Calculated properties

At the r²SCAN level, Al$_2$Nb$_5$C$_3$ (space group R$\bar{3}$m) shows a Nb–C nearest-neighbor distance of 2.18 Å and a Nb–Al nearest-neighbor distance of 2.87 Å.
According to r2SCAN+rVV10, In4Se3S (space group P63mc) has an In–S nearest-neighbor distance of 2.55 Å and an In–Se nearest-neighbor distance of 2.63 Å.
According to r2SCAN+U, NiBaTeO$_6$ (space group P312) has a Ni–O nearest-neighbor distance of 1.88 Å, a Te–O nearest-neighbor distance of 1.93 Å and a Ba–O nearest-neighbor distance of 2.67 Å.
At the r²SCAN level, Al$_2$SrSiO$_3$N$_2$ (space group P2$_1$2$_1$2$_1$) shows a Si–O nearest-neighbor distance of 1.66 Å, a Si–N nearest-neighbor distance of 1.72 Å, an Al–O nearest-neighbor distance of 1.74 Å and a Sr–O nearest-neighbor distance of 2.50 Å.
According to r2SCAN+U, Ni$_4$ZnO$_8$ (space group R$\bar{3}$m) has a Ni–O nearest-neighbor distance of 1.87 Å and a Zn–O nearest-neighbor distance of 2.10 Å.
At the r²SCAN level, Sc$_3$As$_2$S (space group Immm) shows a Sc–S nearest-neighbor distance of 2.69 Å and a Sc–As nearest-neighbor distance of 2.70 Å.
At the r²SCAN level, silver fluorophosphate (Ag$_2$PO$_3$F) (space group C2/c) shows a P–O nearest-neighbor distance of 1.52 Å, a P–F nearest-neighbor distance of 1.59 Å and an Ag–O nearest-neighbor distance of 2.36 Å.
At the r²SCAN level, Cu$_2$P$_7$ (space group C2/m) shows a closest P–P contact distance of 2.18 Å and a Cu–P nearest-neighbor distance of 2.25 Å.